* orthorhombic Cs₂Al₂Si₃O₁₀ [Fdd2]: DD-r2SCANH with spin-orbit coupling minimum direct energy gap less the fundamental gap with the dielectric-dependent hybrid DD-r²SCANH 0.00 eV
* Rb4ICl3 [Im-3m]: DD-r2SCANH with spin-orbit coupling minimum direct energy gap less the fundamental gap with the dielectric-dependent hybrid DD-r²SCANH 0.00 eV
* monoclinic Li₂ZnAl₂O₅ [C2/m]: DD-r2SCANH with spin-orbit coupling minimum direct energy gap less the fundamental gap with the dielectric-dependent hybrid DD-r²SCANH 0.08 eV
* hexagonal BaHfSi₃O₉ [P-6c2]: DD-r2SCANH with spin-orbit coupling minimum direct energy gap less the fundamental gap with the dielectric-dependent hybrid DD-r²SCANH 0.20 eV
* hexagonal CsInO₂ [P6₃/mmc]: DD-r2SCANH with spin-orbit coupling minimum direct energy gap less the fundamental gap with the dielectric-dependent hybrid DD-r²SCANH 0.00 eV
* rhombohedral Ba₂CuO₂Br [R-3m]: DD-r2SCANH with spin-orbit coupling minimum direct energy gap less the fundamental gap with the dielectric-dependent hybrid DD-r²SCANH 0.00 eV
* triclinic magnesium pyroborate: DD-r2SCANH minimum direct energy gap less the fundamental gap with the dielectric-dependent hybrid DD-r²SCANH 0.10 eV
* Mg7O6(OH)2 [P-3m1]: DD-r2SCANH minimum direct energy gap less the fundamental gap with the dielectric-dependent hybrid DD-r²SCANH 0.00 eV
* calcium metaborate-I: DD-r2SCANH minimum direct energy gap less the fundamental gap with the dielectric-dependent hybrid DD-r²SCANH 0.11 eV
* monoclinic Cu₂GeI₄ [C2/m]: DD-r2SCANH with spin-orbit coupling minimum direct energy gap less the fundamental gap with the dielectric-dependent hybrid DD-r²SCANH 0.00 eV
* cubic strontium yttrium oxide [Fd-3m]: DD-r2SCANH with spin-orbit coupling minimum direct energy gap less the fundamental gap with the dielectric-dependent hybrid DD-r²SCANH 0.26 eV
* bismoclite (bismuth oxychloride): DD-r2SCANH with spin-orbit coupling minimum direct energy gap less the fundamental gap with the dielectric-dependent hybrid DD-r²SCANH 0.49 eV
* triclinic Be₄Al₅B₁₁O₂₈ [P1]: DD-r2SCANH minimum direct energy gap less the fundamental gap with the dielectric-dependent hybrid DD-r²SCANH 0.00 eV
* rhombohedral Be₄TeSe₃ [R3m]: DD-r2SCANH with spin-orbit coupling minimum direct energy gap less the fundamental gap with the dielectric-dependent hybrid DD-r²SCANH 0.96 eV
* tetragonal lithium chlorite [P4₂/ncm]: DD-r2SCANH minimum direct energy gap less the fundamental gap with the dielectric-dependent hybrid DD-r²SCANH 0.00 eV
* monoclinic HgCdO₂ [C2/m]: DD-r2SCANH with spin-orbit coupling minimum direct energy gap less the fundamental gap with the dielectric-dependent hybrid DD-r²SCANH 0.04 eV